* tantalum vanadium carbide TaV₂C₂ (space group R3̄m): HSE06 hybrid DFT lowest optical phonon at the zone centre (negative if imaginary) 154.7 cm⁻¹